Task: estimate the r2SCAN+rVV10 result for Mn3InGaAs4 [P3m1, no. 156].
Answer: volume per atom 19.5 Å³ per atom

Task: estimate the r2SCAN result for BaB8 [Im-3m, no. 229].
Answer: volume per atom 11.3 Å³ per atom